{"formula": "ThPt3", "sg": "Pm-3m", "case": "(111) surface", "xc": "DFT-r2SCAN", "γ_surf [J m⁻²]": 1.25}
{"formula": "CrVO4-type GaPO4", "sg": "Cmcm, no. 63", "xc": "diffusion Monte Carlo on cohesion (with LDA's fixed nodes)", "atomisation energy per atom calculated with diffusion QMC [eV per atom]": 5.35}
{"formula": "Ta5Si6", "sg": "P1, no. 1", "xc": "the learned potential PET-MAD, at its own relaxed structure and not DFT's", "equilibrium volume predicted by a machine-learned interatomic potential [Å^3/atom]": 15.54, "E_f (MLIP energies, MLIP-relaxed geometries) [eV per atom]": -0.336, "MLIP energy above competing phases (MLIP-relaxed structures) [meV/atom]": 210}
{"formula": "In2GeTe", "sg": "I-42d, no. 122", "xc": "r2SCAN+rVV10", "E_f [eV per atom]": -0.21}
{"formula": "Ba2SnGeO6", "sg": "P212121, no. 19", "xc": "DFT-r2SCAN", "atomic volume [Å^3/atom]": 16.0}
{"formula": "U2Os3Si", "sg": "P63/mmc", "xc": "DFT-r2SCAN", "atomic volume [Å^3/atom]": 16.9}
{"formula": "ScFe", "sg": "C2/m, no. 12", "xc": "DFT-r2SCAN", "atomic volume [Å^3/atom]": 17.0}
{"formula": "Y3MgSn2", "sg": "Pmmn, no. 59", "xc": "DFT-r2SCAN", "calculated density [g/cm3]": 5.28, "energy above the convex hull of competing phases [meV/atom]": 56, "cohesive energy Ec [eV per atom]": 4.12, "density of states at the Fermi energy [per eV per atom]": 0.42}
{"formula": "Mn23B6", "sg": "Fm-3m, no. 225", "xc": "DFT-r2SCAN", "bulk modulus [GPa]": 104}
{"formula": "Ag3InGeO5", "sg": "C2/m, no. 12", "xc": "DFT-r2SCAN", "total magnetic moment per atom [μ_B/atom]": 0.00}
{"formula": "V5O6", "sg": "P-1", "xc": "DFT-r2SCAN", "E_f [eV per atom]": -2.45}
{"formula": "Cu4OI2", "sg": "C2/m, no. 12", "xc": "r2SCAN+rVV10", "theoretical min. direct gap [eV]": 1.46}
{"formula": "LiSbN2", "sg": "R-3m, no. 166", "case": "(10-14) facet", "xc": "DFT-r2SCAN", "γ_surf [J m⁻²]": 1.03}
{"formula": "Sc10Ti13N27", "sg": "C2/m, no. 12", "xc": "DFT-PBEsol", "theoretical VBM–CBM gap [eV]": 0.00}
{"formula": "PdIn2Se4", "sg": "P4/mcc, no. 124", "xc": "r2SCAN+rVV10", "total magnetic moment per atom [μ_B/atom]": 0.00}
{"formula": "MnF2", "sg": "Fd-3m", "measured": "MnF2 (rutile, P42/mnm): ordered moment 5 μB (for Mn)", "xc": "DFT-HSE06", "site magnetic moment (max.) [μB]": 4.09, "magnetization [T]": 0.00, "lowest energy among non-FM spin configurations, referenced to FM [meV per magnetic atom]": -34.7}